First-principles data

hybrid DFT (HSE06) predicts that Zr4Sc2C3 in C2/m has a calculated bandgap of 0.00 eV. hybrid DFT (HSE06) gives RbBrF2 in No. 166 (-0.75% (0001) biaxial strain) a calculated bandgap of 4.59 eV. DFT-LDA gives SnSi3 in No. 187 (in the unit cell of GeSi3) a calculated bandgap of 0.00 eV. hybrid DFT (HSE06) gives RhCaSi in No. 129 a calculated bandgap of 0.00 eV.